Calculated properties

crystal  case  theory  remark  result
amorphous GaZnO_x (Ga/Zn = 5/1)  H on metal at interstitial H (charge -1)  r²SCAN  such values missed their lab check, which had only other elements; a learned potential made the glass; some sites include a lasting rearrangement of the glass; most sites probably have a lower form  average of abs(C_Q) for hydrogen-2 over the 13 sites where it is bound to 1 Ga and 1 Zn 0.071 MHz
amorphous InGaO_x (In/Ga = 2/1)  H on metal at an O vacancy holding one H (charge -1; with two electrons trapped on metals)  HSE06 on r2SCAN geometries  such values missed their lab check, which had only other elements; a learned potential made the glass; most sites may ionize in a larger cell; some sites aren't minima in HSE06; some sites include a lasting rearrangement of the glass; most sites are probably less stable than at charge +1  mean magnitude of the ²H quadrupolar coupling constant C_Q over 23 sites 0.066 MHz; unsigned quadrupolar coupling C_Q of the ²H nucleus, lowest value among 23 sites 0.033 MHz; largest absolute ²H quadrupole coupling constant C_Q among 23 sites 0.098 MHz; standard deviation (1σ) of the magnitude of the ²H quadrupolar coupling constant C_Q over 23 sites 0.019 MHz; mean absolute value of C_Q(H-2) over the 8 sites bonded to 2 In 0.056 MHz; average of abs(C_Q) for hydrogen-2 over the 11 sites where it is bound to 1 In and 1 Ga 0.077 MHz
amorphous In-Zn oxide (In:Zn = 1:2)  H on metal at interstitial H (charge -1)  HSE06 on r2SCAN geometries  such values missed their lab check, which had only other elements; a learned potential made the glass; some sites may ionize in a larger cell; some sites aren't minima in HSE06; some sites include a lasting rearrangement of the glass; most sites probably have a lower form  mean magnitude of the ²H quadrupolar coupling constant C_Q over 28 sites 0.054 MHz; unsigned quadrupolar coupling C_Q of the ²H nucleus, lowest value among 28 sites 0.030 MHz; largest absolute ²H quadrupole coupling constant C_Q among 28 sites 0.102 MHz; standard deviation (1σ) of the magnitude of the ²H quadrupolar coupling constant C_Q over 28 sites 0.018 MHz; average of abs(C_Q) for hydrogen-2 over the 3 sites where it is bound to 2 In and 1 Zn 0.036 MHz; average of abs(C_Q) for hydrogen-2 over the 10 sites where it is bound to 1 In and 1 Zn 0.064 MHz
amorphous indium gallium zinc oxide with an atomic ratio of In:Ga:Zn = 4:1:1  hydroxyl's H at interstitial H (charge +1)  HSE06 on r2SCAN geometries  such values missed their lab check, which had only other elements; a learned potential made the glass; some sites aren't minima in HSE06; some sites include a lasting rearrangement of the glass  unsigned quadrupolar coupling C_Q of the ²H nucleus, average of the 6 sites where its oxygen atom has bonds to 2 In and 1 Zn 0.217 MHz; ²H quadrupole coupling constant magnitude C_Q averaged over the 11 sites where the parent O is coordinated by 3 In 0.247 MHz
amorphous GaZnO_x (Ga/Zn = 1/2)  hydroxyl's H at an O vacancy holding two H (charge +2)  r²SCAN  such values missed their lab check, which had only other elements; a learned potential made the glass; some sites include a lasting rearrangement of the glass  mean magnitude of the ²H quadrupolar coupling constant C_Q over 7 sites 0.229 MHz; unsigned quadrupolar coupling C_Q of the ²H nucleus, lowest value among 7 sites 0.152 MHz; largest absolute ²H quadrupole coupling constant C_Q among 7 sites 0.288 MHz; standard deviation (1σ) of the magnitude of the ²H quadrupolar coupling constant C_Q over 7 sites 0.058 MHz